Calculations on Co2Al3 (I4/mmm) with r2SCAN with spin–orbit coupling yield an orbital moments (spins along a, Co) of 0.024 μB.

With r2SCAN meta-GGA, we obtain for the MoN/GaSb(110) interface an interface energy of 1.27 J/m².

With r2SCAN meta-GGA, we obtain for Ru2CrGe (Fm-3m) a Curie Weiss temperature of -393 K. Experiment gives Ru2CrGe (Fm-3m) a Curie-Weiss temperature of -193 K (Heusler, magnetic susceptibility).

Calculations on CoNb2O6 (Pbcn) with DFT-LDA yield a spin moment of Co of 0.60 μB.

With r2SCAN with HSE06 band edges, we obtain for Si on Al's site in alpha-AlF3 (R-3c) (in the growth that favours it most) a formation energy with Fermi level in mid gap of -0.31 eV.

Calculations on MnGeO4 (Cmmm) with r2SCAN with spin–orbit coupling yield a magnetic anisotropy constant of 0.024 MJ/m³ and a magnetic anisotropy energy of 0.0084 meV per magnetic atom.

Calculations on Fe2SeS (P4mm) with HSE06 hybrid DFT yield a computed band gap of 2.0 eV.

Calculations on CoPd2S2 (Ibam) with r2SCAN with spin–orbit coupling yield an orbital moments (spins along [0.07 1 0.48], Co) of 0.009 μB, an orbital moments (spins along [0.07 1 0.48], Pd) of -0.001 μB, an orbital moments (spins along [0.10 −0.12 1], Co) of 0.024 μB and an orbital moments (spins along [0.10 −0.12 1], Pd) of 0.004 μB.